Calculated properties

Compound  Symmetry  System  Functional  Remark  Result  expt.
overall ALD reaction MoF6(g) + 6 Al(CH3)3(g) → Mo(s) + 6 Al(CH3)2F(g) + 3 C2H6(g)  -  -  RPBE//rev-vdW-DF2  this method missed its lab check, putting depositions too far uphill  ZPE-uncorrected reaction energy (electronic energies only) -8.79 eV; Gibbs free energy change at 200 °C for gaseous reactants and products each at 1 bar -9.57 eV; Gibbs free energy change at 300 °C for gaseous reactants and products each at 1 bar -9.78 eV; Gibbs free energy change at 400 °C for gaseous reactants and products each at 1 bar -9.98 eV  -
wet-etch step in which aqueous NH3 cleaves the Si-H bond on silicon (modeled as the cluster SiH(SiH3)2-H)  -  adduct-free direct pathway, 1 M etchant, 3 added explicit waters  DLPNO-CCSD(T)/CBS//B3LYP-D4 plus ωB97M-V/SMD solvation  this method missed its lab check  Gibbs energy change ΔG for forming the prereaction complex from the separated reactants at 25 °C 31.3 kJ mol⁻¹; intermediate free energy referenced to the free reactants (bond broken, entering group bonded to the centre, 25 °C) 165.1 kJ mol⁻¹; Gibbs free energy of the product complex relative to the separated reactants at 25 °C 19.1 kJ mol⁻¹  -
one adsorbed Cu atom at an A-type step (square microfacet) of Cu(111) with an alternating Cu–Sn step edge  -  -  transition-state theory on r²SCAN+rVV10  this method missed its lab check on barriers; the adatom is metastable, as it's lower once it enters or rearranges the surface; the added element's arrangement is assumed  hopping rate per path for step descent at 25 °C 58 s⁻¹; hopping rate per path for step descent at 100 °C 8100 s⁻¹; hopping rate per path for step descent at 250 °C 2.3e+06 s⁻¹; hopping rate per path for step descent at 400 °C 5.2e+07 s⁻¹  -
beta-Si3N4  -  Hf–O defect pair (Hf_Si–O_N), charge -3, C1 but nearly Cs symmetry, atom: the defect's O, with 1 Si and 1 Hf as neighbours  RPBE at r²SCAN's lattice  -  ωE (stiffest axis, all other atoms clamped) 703 1/cm  -
gaseous SnF4(OMe2)  -  name: (dimethyl ether)tetrafluorotin  ωB97M-V//ωB97X-D3(BJ)  -  proportion of O 2p character in the vertically ionised molecular orbital 62 %; proportion of H 1s character in the vertically ionised molecular orbital 20 %; proportion of C 2p character in the vertically ionised molecular orbital 10 %; proportion of F 2p character in the vertically ionised molecular orbital 5 %; r_rms (ionized orbital, vertical ionization) 1.5 Å  -
gas-phase ion-pair formation e⁻ + GaEt2Cl → GaEt2⁺ + Cl⁻ + e⁻  -  -  r²SCAN-D4//ωB97X-D3(BJ)  not checked against measurements  thermochemical threshold at 0 K 6.97 eV  -
Ta36Si54N10 (amorphous)  -  amorphized by a melt-quench cycle  DFT (PBEsol)  a learned potential made the glass  DOS at EF 0.42 states/(eV atom)  -
F_i defect in amorphous In-Ga-Zn oxide, cation ratio In:Ga:Zn = 2:1:3  -  at a site where it rests at charge -1 as a fluoride ion, with F bonded to Ga at 2.00 Å, Zn at 2.05 Å, In at 2.37 Å, Fermi level at the conduction band minimum, against ½F2  HISS  a learned potential made the glass; not checked against measurements; one site in one model  E_f (q = -1) -3.49 eV  -
Σ29 (423)[11-2] symmetric tilt grain boundary in bcc Ta  -  -  DFT (r2SCAN)  not checked against measurements  work of separation into two free surfaces 4.45 J/m^2  -
TiI3 adsorbed on N/Ti-terminated TiN(100)  -  -  r²SCAN+rVV10//rev-vdW-DF2  the same calculation in rev-vdW-DF2 missed its lab check on binding energies  harmonic ΔG_ads at 200 °C, 10 Pa -2.39 eV; harmonic ΔG_ads at 300 °C, 10 Pa -2.10 eV; harmonic ΔG_ads at 400 °C, 10 Pa -1.82 eV  -
amorphous In-Zn oxide (In:Zn = 5:1)  -  In atom (bonded to 5 O; 3.24 Å from the defect) at an O vacancy (charge +2; the missing O was bonded to 2 In and 1 Zn; nearest metals In at 1.9 Å, Zn at 2.0 Å, In at 2.2 Å, In at 3.0 Å and In at 3.2 Å)  DFT (r2SCAN)  such values missed their lab check, which had only other elements; a learned potential made the glass; the structure isn't a minimum in HSE06  C_Q (e²qQ/h) of ¹¹⁵In 204 MHz; EFG asymmetry parameter η 0.78  -
gaseous ReI  -  name: rhenium monoiodide  binary-encounter-Bethe (BEB) theory on Hartree-Fock orbitals with an ωB97M-V threshold  not checked against measurements; Hartree-Fock's electronic state may differ from DFT's; a ground state's spin is unsure  total electron impact ionisation cross-section at 8 eV 0.0680 Å²; total electron impact ionisation cross-section at 10 eV 0.577 Å²; total electron impact ionisation cross-section at 12 eV 1.85 Å²; total electron impact ionisation cross-section at 15 eV 3.90 Å²; total electron impact ionisation cross-section at 20 eV 6.64 Å²; total electron impact ionisation cross-section at 30 eV 9.52 Å²  -
a free-standing (100) film of 6 cation layers cut from θ (C2/m) Al2O3  -  indexed on a 11.8 × 2.9 × 5.6 Å cell, 2×1 cell, with 1 NH3 taken up on each face per 33 Å² cell  one-shot HSE06 on r²SCAN+rVV10 orbitals and geometries  not checked against measurements; sensitive to the arrangement of H; the k-mesh can miss a band edge  EA (bulk band edge, mean of both faces) -1.36 eV  -
amorphous InGaZnO4 of low density (5.53 g/cm³)  -  O atom (bonded to 1 In, 1 Ga and 1 Zn; 3.62 Å from the defect) at an O vacancy holding two H (charge 0; as two H on metals; the missing O was bonded to 2 In, 1 Ga and 1 Zn; nearest metals Ga at 1.7 Å, Zn at 2.1 Å, In at 2.5 Å, In at 2.8 Å and Ga at 2.9 Å)  HSE06 on r²SCAN geometries  such values missed their lab check; a learned potential made the glass  ¹⁷O NMR quadrupolar coupling parameter C_Q 6.19 MHz  -
layered hexagonal phase of AlN with a gadolinium cation fraction of 16.7%, constrained to stay flat  -  Al40Gd8N48 SQS supercell, one configuration, coherent with wurtzite (0001) at -3% biaxial strain  r²SCAN+rVV10  not checked against measurements  energy relative to the wurtzite film 553.0 meV per formula unit  -
OH-terminated α-cristobalite SiO2(101) (single silanols, 4.9 OH/nm²)  -  reaction O-H* + MoCl5 → O-MoCl4* + HCl, in-plane cell area 1.63 nm², pressure of the gas 10 Pa  transition-state theory on r²SCAN+rVV10  this method missed its lab check on sticking probabilities; a higher saddle may lie on the way; includes a surface proton's move  Arrhenius activation energy referenced to the adsorbed state at 250 °C 0.00 eV; base-10 logarithm of the Arrhenius A factor for reaction from the adsorbed precursor state in s⁻¹ at 250 °C 12.7; log10 of the rate constant from the adsorbed state in s⁻¹ at 250 °C 12.7  -
pristine RuAl (110) facet  -  surface Ru atom (bonded to 6 Al and 4 Ru, and to Br of the adsorbate; 0.1 Å above the adsorbate-free surface's top heavy atom; one of 4 alike) beside reacted Br2 (split into 2 × Br (on Ru)), 1.00 nm⁻² coverage  r²SCAN ΔSCF on r²SCAN+rVV10 geometries  its lab check passed, but had no case like this; its calibration, in a metal, may not carry over; other products may be lower  ruthenium 3d5/2 electron binding energy below the Fermi level after calibration against a single experimental peak 278.74 eV  -
dissociation of adsorbed CHC into adsorbed C2 and H on Ir(111)  -  -  r²SCAN+rVV10//rev-vdW-DF2  not checked against measurements  reaction energy with each species adsorbed separately 0.64 eV  -
cubic zinc-blende AlN with Si substituted on 6.25% of the cation sites and 2.08% of the cation sites left vacant for charge compensation  -  cell and ions relaxed to zero stress, single Al44Si3N48 SQS cell  r²SCAN+rVV10  the same calculation in HSE06 missed its lab check  calculated energy band gap (counting any defect levels) 2.23 eV  -
electron-impact cracking of ZnCl(NSi2H6) gas to Zn(NSi2H6)⁺ + Cl + 2e⁻  -  -  CCSD(T)//ωB97X-D3(BJ)  not checked against measurements  thermochemical threshold at 0 K 12.71 eV  -
amorphous Ga2O3  -  O atom (bonded to 3 Ga; 3.13 Å from the defect) at an O vacancy holding one H (charge -1; as H on metal; the missing O was bonded to 3 Ga; nearest metals Ga at 1.1 Å, Ga at 1.6 Å, Ga at 2.5 Å, Ga at 3.1 Å and Ga at 3.4 Å)  HSE06 on r²SCAN geometries  such values missed their lab check; a learned potential made the glass; metals trap two of the electrons, and in HSE06 such forms are almost never as stable as charge +1  ¹⁷O NMR quadrupolar coupling parameter C_Q 6.32 MHz  -
gas-phase reaction Zn(hfac)2 + H2O → Zn(OH)(hfac) + Hhfac  -  hfac: hexafluoroacetylacetonato  ωB97M-V//PBE0-D3(BJ)  not checked against measurements  enthalpy change of the reaction at 298 K 109.1 kJ mol⁻¹; Gibbs free energy of reaction at 298 K and 1 bar 90 kJ mol⁻¹; Gibbs free energy of reaction at 500 K and 1 bar 76 kJ mol⁻¹; Gibbs free energy of reaction at 700 K and 1 bar 62 kJ mol⁻¹  -
gas-phase reaction Si(NHiPr)(NMe2)3 → Si(NH2)(NMe2)3 + propene  -  -  ωB97M(2)//PBE0-D3(BJ)  not checked against measurements  enthalpy change of the reaction at 298 K 72.9 kJ mol⁻¹  -
Cu2O  Pn-3m  N on O's site next to N on O's site, charge -1, D2d symmetry, local vibrational mode: the highest of 3, 2-fold degenerate  DFT (r2SCAN)  -  proportion of the vibrational mode's kinetic energy carried by the other atom of the defect's N pair 0.70; fractional contribution of one of the defect's two nitrogen atoms to the kinetic energy of the mode 0.09; fraction of the mode's kinetic energy on a Cu atom 1.80 Å from the defect's N atom (largest fraction among 3 such atoms) 0.05; 2nd highest kinetic energy distribution (KED) fraction among the 3 copper atoms 1.80 Å from the defect's nitrogen 0.05; 3rd highest kinetic energy distribution (KED) fraction among the 3 copper atoms 1.80 Å from the defect's nitrogen 0.04  -
gas-phase dissociative ionization e⁻ + ZrCl3(StBu) → ZrCl3⁺ + StBu + 2 e⁻  -  -  r²SCAN-D4//ωB97X-D3(BJ)  not checked against measurements  thermochemical threshold at 0 K 11.39 eV  -
In-Ga-Zn oxide (amorphous, 3:1:2 metal atomic ratio)  -  O atom (bonded to 2 In and 2 Zn; 3.08 Å from the defect) at an O vacancy (charge 0; the missing O was bonded to 1 In, 1 Ga and 2 Zn; nearest metals Ga at 1.8 Å, Zn at 1.9 Å, Zn at 2.4 Å, In at 2.5 Å and In at 3.4 Å)  HSE06 on r²SCAN geometries  such values missed their lab check; a learned potential made the glass  ¹⁷O NMR quadrupolar coupling parameter C_Q 2.27 MHz  -
oxygen vacancy (V_O) in amorphous indium zinc oxide with In:Zn = 1:1  -  model 2 (162 atoms/cell)  hybrid DFT (HSE06)  a learned potential made the glass; not checked against measurements; the RPA puts such levels lower in energy  thermodynamic (+2/0) level measured downwards from the conduction band minimum, with the site optimized separately for each charge state -0.24 eV  -
α-W  -  -  DFT (PBEsol)  -  cell length a 3.154 Å  a = 3.16 Å (bcc, 298 K)
adsorbed cyclo[C(CH(CH2)2)CHCC(CH3)(O)CHCH] on the Ru(10-15) surface  -  -  r²SCAN+rVV10//rev-vdW-DF2  the same calculation in rev-vdW-DF2 missed its lab check  E_f [CH4(g)/H2O(g)/H2(g) reference] 8.61 eV  -
gas-phase reaction Hf(NMe2)3(NEt2) → Hf(NHEt)(NMe2)3 + C2H4  -  -  CCSD(T)//PBE0-D3(BJ)  not checked against measurements  enthalpy change of the reaction at 298 K 79.4 kJ mol⁻¹  -
cubic C  Fd-3m  interstitial Li atom, charge state +1, free-carrier scattering neglected, defect concentration 1 × 10²⁰ cm⁻³  HSE06 (partly with r²SCAN force constants) + T-matrix and Boltzmann transport  the same calculation in r2SCAN missed its lab check on dopants that give free carriers; from a small supercell, whose images affect the defect strongly  lattice thermal conductivity κL at 300 K for a boundary mean free path of 20 nm 70.7 W/(m·K); lattice thermal conductivity κL at 300 K for a boundary mean free path of 100 nm 236 W/(m·K); lattice thermal conductivity κL at 300 K for a boundary mean free path of 1000 nm 705 W/(m·K)  -
hydroxylated (-111) surface of monoclinic ZrO2, bearing 4.5 bridging OH groups per square nanometre  -  reaction O-Zr(NEtMe)3* + H2O → O-Zr(NEtMe)2(OH)* + HNEtMe (co-reactant's ligand exchange; following O-H* + Zr(NEtMe)4 → O-Zr(NEtMe)3* + HNEtMe; the grafted Zr is bonded to two O of the surface), in-plane supercell area 1.33 nm²  rev-vdW-DF2//r²SCAN+rVV10  r2SCAN+rVV10 missed its lab check on barriers; the barrier may be largely the molecule's release from another site  activation energy from the adsorbed state 0.93 eV; transition state energy with respect to the isolated reactants -0.12 eV; energy barrier of the reverse surface reaction, from adsorbed products 0.67 eV  -